boron at a Σ19 [11̄0](116) symmetrical tilt grain boundary in body-centered cubic molybdenum, interstitial, 1.63 solute atoms per nm² | r2SCAN | nearest-neighbor B-Mo distance (shortest) 2.28 Å | net Bader charge of the B solute atom -1.09 e | additional expansion perpendicular to the boundary plane vs. the clean boundary 0.04 Å
interstitial B at the (112)[1-10] symmetric tilt grain boundary in C11b MoSi2, 4.89 solute atoms per nm² | r2SCAN | nearest-neighbor B-Mo distance (shortest) 2.21 Å | nearest-neighbor B-Si distance (shortest) 2.22 Å | additional expansion perpendicular to the boundary plane vs. the clean boundary 0.11 Å